A (100)-oriented surface of Ba-Sr-Ca compound Ba4Sr4Ca5 (I4/m) (7.4 Å film) was studied in HSE06 hybrid DFT, where its workfunction equals 2.35 eV.
A 2D sheet of niobium tungsten telluride Nb3WTe8 was studied in DFT (PBEsol), where its workfunction equals 5.10 eV.
A (010)-oriented surface of Mn-Co-Ga compound MnCo3Ga2 (Cmmm) (11.9 Å film) was studied in DFT (PBEsol), where its workfunction equals 4.88 eV.
A (001)-oriented surface of zirconium titanium nitride ZrTiN (C2/m) (4.9 Å film) was studied in vdW-DF-C09, where its workfunction equals 3.30 eV.
Within MS0, a (001)-oriented surface of tantalum titanium carbide Ta2Ti3C5 (Immm) (7.7 Å film) is found to have a workfunction of 3.63 eV.
Within r2SCAN meta-GGA, a (100)-oriented surface of Hf-Nb-Ag compound HfNbAg (P4/nmm) (8.5 Å film) is found to have a workfunction of 3.65 eV.
the β-Mn-type Mo3Al2C (001) surface (6.8 Å film) was studied in rMS-RPBEl, where its workfunction equals 4.14 eV.
The (100) surface of CaRuP (P4/nmm) (12.1 Å film) was studied in MS-PBEl, where its workfunction equals 2.82 eV.